Computed values

Within r2SCAN+rVV10, the reaction O-H* + HfCp2Me2 → O-Hf(C5H5)Me2* + CpH (HfCp2Me2 = bis(cyclopentadienyl)dimethylhafnium) on a-SiO2 slab with 4.1 surface OH per nm² (surface cell area 1.45 nm²) (remark: this method missed its lab check on barriers; one patch of a glass that a learned potential made; the saddle may be that of another motion; the slab has a lower form) is found to have an ETS − EIS, with the adsorbed state as initial state (IS) of 1.56 eV and a TS energy relative to separated reactants of 0.36 eV.
Within r2SCAN+rVV10, the etch step (*Ge)(*Si)SiCl2 + HCl(g) → (*Si)SiCl3 + *GeH (HCl breaking the Si-Ge back bond; once the site has reacted with 1 Cl2; Ge in place of one of the site's Si neighbours) on Si(100)-(2×1), with one Cl on each dimer atom (1.18 nm² cell) (remark: this method missed its lab check on barriers; includes the strain of a crowded layer) is found to have a forward activation barrier starting from the adsorbed reactant of 1.39 eV, a TS energy relative to separated reactants of 1.28 eV, an Ea,rev of 2.22 eV and an overall barrier (largest rise from any state to a later one) of 1.39 eV.